When the (0 1 0) surface plane of La₄N₂SSe₂ in C2/m, no. 12 (6.0 Å slab) is calculated with GAM, the ionization energy is 3.27 eV.
When HfO₄Sn in Cmmm, no. 65 is calculated with r²SCAN, the calculated widest band gap in the vicinity of the Fermi level is 3.048 eV and the calculated energy gap between occupied and unoccupied states is 3.048 eV.
We ran r2SCAN+SOC on a Li_Ag center in AgCa₂ in I4/mmm, no. 139 (1 out of 9) and found that its D(E) averaged from about 0.4 eV below to about 0.4 eV above EF is 0.815 states/eV per atom.
We ran HSE06 on a Si_N center in Ca₂N₂Sr in P3̄m1, no. 164 (1 out of 12) and found that its total spin magnetic moment of the cell is 1 μ_B and its largest atomic spin magnetic moment is 0.217 μ_B.
When a Zn_Au center (next to 8 Au and 4 Nb) in Au₃Nb in P4/mmm, no. 123 (1 out of 24) is calculated with r²SCAN, the cell length a is 2.904 Å, the c-axis length is 8.250 Å, the average distance from the impurity site to the 12 nearest atoms is 2.878 Å and the change in average atomic volume is -0.525 %.
When a P_Al× center (site 3 of 6) in Al₃As₂P in Pm, no. 6 (48 atoms per supercell) is calculated with DD-PBE0, the calculated widest band gap in the vicinity of the Fermi level is 0.920 eV and the calculated energy gap between occupied and unoccupied states is 0.756 eV.
We ran SevenNet-0 (machine-learned potential) on a Fᵢ× center in AgCaF₄ in C2/c, no. 15 (24-atom host supercell, chemical potentials taken from the elemental phases) (remark: doubtful) and found that its formation energy E_f is -0.61 eV.
We ran vdW-DF-C09 on the (1 0 1) surface plane of CaCo₄LaP₄ in P4/mmm, no. 123 (14.2 Å slab) and found that its calculated VBM–CBM gap is 0.00 eV.
When an Oᵢ× center in O₂ScY in R3̄m, no. 166 (28-atom host supercell, chemical potentials taken from the elemental phases) is calculated with r2SCAN+rVV10, the formation energy E_f is -6.43 eV.
When Cd₄S₂SeTe in Cm, no. 8 is calculated with PET-OMat-S (machine-learned potential), the compression modulus is 45 GPa.
We ran HSE06+D3(BJ) on BrOSc in Pmmn, no. 59 (remark: doubtful) and found that its hole effective mass (harmonic mean over directions) is 1.514 m_e.
When Nb substituting for Zr (15-fold site) in Zr3IrN in Cmcm (1 in 18) is calculated with PBEsol, the D(E) averaged from about 0.4 eV below to about 0.4 eV above EF is 0.605 states/eV per atom.
When an In_Si center (site 3 of 5) in CGe₂Si₅ in P3m1, no. 156 (1 out of 20) is calculated with r²SCAN, the D(E) averaged from about 0.4 eV below to about 0.4 eV above EF is 0.113 states/eV per atom.
We ran PET-OMat-S (machine-learned potential) on Sn substituting for Ta in TiTa2 in I4/mmm (1 in 18) and found that its energy of substitution is -0.98 eV.
When a Se_Br center (2-fold site) in Br₃PbTl in Cmcm, no. 63 (1 out of 18) is calculated with RS-DDH (remark: doubtful), the calculated widest band gap in the vicinity of the Fermi level is 1.998 eV.
We ran optB88-vdW on Bi substituting for Te in Pb4Se3Te in P4/mmm (1 in 4) (remark: doubtful) and found that its total spin magnetic moment of the cell is 0.360 μ_B and its largest atomic spin magnetic moment is 0.117 μ_B.
When Ag₃Bi₈CdS₁₅ in Cm, no. 8 (dopants far apart) is calculated with HSE06, the calculated widest band gap in the vicinity of the Fermi level is 1.345 eV and the calculated energy gap between occupied and unoccupied states is 0.000 eV.
When the (112̄0) surface plane of CsLaTe₂ in R3m, no. 160 (9.3 Å slab) is calculated with SG4, the ionization energy is 4.16 eV.
When Mg substituting for Cd in CdHg2STe2 in Cm (1 in 6) is calculated with WC (remark: doubtful: it includes the strain energy of another functional's geometry), the energy of substitution is -1.31 eV.
We ran LDA on the (1 0 1) surface plane of HfTi₂Zn₃ in P4/mmm, no. 123 (12.0 Å slab) (remark: doubtful: it includes the strain energy of another functional's geometry) and found that its surface energy is 2.31 J m⁻².
When S₂SeSn₆Te₃ in C2/m, no. 12 is calculated with SevenNet-0 (machine-learned potential), the mean atomic volume is 29.2 Å3/atom.
We ran PBEsol on AlCZr₂ in Cmcm, no. 63 and found that its calculated VBM–CBM gap is 0.00 eV.
We ran LDA on a sheet of SnGeSe4 in P2/m (2 layers) (remark: doubtful: the gap is so narrow that the bands may be crossed or inverted) and found that its calculated VBM–CBM gap is 0.04 eV.
When a Nᵢ× center in C₃Nb₃Ti in R3m, no. 160 (28-atom host supercell, chemical potentials taken from the elemental phases) is calculated with LDA (remark: doubtful: it includes the strain energy of another functional's geometry), the formation energy E_f is -3.64 eV.